Simulation summary

formula; space group; system; functional; remark; result; expt.
wurtzite aluminium antimonide; -; -2.4% biaxial strain in the (0001) plane; PBE; -; lowest zone-center optical phonon frequency (negative if imaginary) 45.89 cm-1; -
Rb2AuCuO2; C2/m; -; PBE; -; ΔEf -0.9 eV atom⁻¹; -
WMoN; P2/m; +4.5% shear strain between [010] and [100]; r²SCAN; -; "average nearest-neighbor distance 2.146 Å; shortest center-to-vertex distance in the W coordination polyhedron 2.138 Å; distance from W to its farthest first-shell neighbor 2.159 Å"; -
ordered V5Sn1.5Si1.5; P-62m; -; PET-OMAD-S (machine-learned potential); -; average volume per atom 15 Å³/atom; -
PbSi3Ge4; P3m1; -; PET-OMAD-S (machine-learned potential); -; "polycrystalline shear modulus in the Voigt-Reuss-Hill approximation 33.35 GPa; Young's modulus (Voigt–Reuss–Hill average) 85.17 GPa; single-crystal elastic constant C11 111.4 GPa; single-crystal elastic constant C12 43.31 GPa; single-crystal elastic constant C13 32.21 GPa; single-crystal elastic constant C33 134.6 GPa"; -
SbVC2; -; 2D slab; PBEsol; -; "length of lattice vector a 3.264 Å; average nearest-neighbor distance 1.991 Å; thickness t measured between outermost atomic centres 3.396 Å"; -
CdMnTe2; Cm; -0.75% biaxial strain in the (001) plane; CHGNet 0.3.0 (machine-learned potential); -; average volume per atom 34 Å³/atom; -
scheelite SrWO4; I41/a; -3% biaxial strain in the (001) plane; PBEsol; -; average volume per atom 14 Å³/atom; -
ordered Cd0.5Hg0.5S0.5Te0.5; P3m1; +1% uniaxial strain along [0001]; PBEsol; -; theoretical bandgap 0.0 eV; -
zinc-blende AlAs; F-43m; -; PBEsol; -; low-frequency dielectric constant 12; static permittivity = 10.06 (300 K)
CaCu2P2; I4/mmm; on the lattice of CaPd2P2; PET-OMat-S (machine-learned potential); without LO-TO splitting; ω_max(Γ) 337 cm-1; -
Li2ZnTiH8; P-1; -3% uniaxial strain along [001]; PBEsol; -; "distance from H to its farthest first-shell neighbor 2.362 Å; mean lateral strain ε_lat 0.462 %"; -
HgBe7Te8; Pm; -; PBEsol; -; ΔEf -0.3 eV atom⁻¹; -
paraelectric lithium metatantalate; -; -; AM05; -; theoretical bandgap 3.2 eV; LiTaO3 (R3c): band gap = 4.8 eV
Ru4CSi3; R3; -; HSE06@PBE; doubtful: the step to a band edge, which was taken from another method's bands, may not hold here; theoretical lowest direct bandgap 0.447 eV; -
platinum monosilicide; Pm-3m; -; PBE; -; "DOS near EF (about ±0.2 eV) 0.353 states/eV per atom; average electron speed at the Fermi level 9.228 10⁵ m/s; energy relative to the Pnma phase 457.8 meV/atom"; -
Bi2FeAlO6; C2/m; -; SCAN; doubtful; magnetic moment per atom 0.5 μ_B/atom; -
ordered SnSe1.25S0.75; Cm; +0.5% uniaxial strain along [100]; PBE; -; average electron effective mass 0.35 m₀; -
CsRbTiCl6; F-43m; on the lattice of CsRbZrCl6; PBE; -; theoretical lowest direct bandgap 2.258 eV; -
HfTi2; C2/m; -2.4% uniaxial strain along [001]; PBE; -; "distance from Hf to its farthest first-shell neighbor 3.116 Å; mean lateral strain ε_lat 0.777 %"; -
ordered Si0.5Ge0.5; P3m1; +2% biaxial strain in the (0001) plane; GW (G0W0 from PBE); -; theoretical lowest direct bandgap 0.635 eV; -
Ba2ZrPbO6; P4/mmm; -; WC; -; theoretical lowest direct bandgap 1.439 eV; -
PbPt2S2Te; P-4m2; -; PET-OMAD-S (machine-learned potential); -; lowest zone-center optical phonon frequency (negative if imaginary) 10.42 cm-1; -
Cd2ZnS2Se; P3m1; +0.75% biaxial strain in the (0001) plane; GLLB-SC; -; average electron effective mass 0.15 m₀; -